Computed values

zinc-blende InP (F-43m), interstitial H next to interstitial H, charge 0, D2d symmetry, local vibrational mode: the 3rd highest of 3, mainly a rattling of the whole H2 molecule by r2SCAN => isotope shift of the harmonic wavenumber (D in place of H at both of the defect's H) -151.7 cm-1, harmonic H/D wavenumber ratio (D in place of H at both of the defect's H) 1.380